First-principles data

Compound	Space group	Case	Functional	Surface formation energy [J m-2]
RuSiAsP	Pmc21	(120) surface	DFT-PBEsol	1.2